r2SCAN+U gives Ca₄CoO₅ (R-3m) a volume of 12.8 Å³ per atom.

HSEsol predicts that CsSb (P4₁) has a magnetic moment of 0.00 μB per atom.